formula & system & theory & remark & co-adsorption energy of the two reactant molecules (negative if bound) [eV] \\
\hline
α-cristobalite SiO$_2$(101) slab terminated by 4.9 single Si–OH groups per nm² of surface & etch step (*O)SnF3 + HF(g) + H2O(g) → *OH + H2O(g) + SnF4(g) (HF breaking the last Sn-O back bond, with H2O as the proton's relay; once the site has reacted with 2 HF; Sn in place of the reacting Si atom; the site also has a dative bond to *OH), 1.63 nm² surface cell & HSE06-D3(BJ)//r²SCAN+rVV10 & not checked against measurements; a lower adsorbed state, with the proton already passed, may exist; a proton is already shared or passed in the adsorbed state & -1.59 \\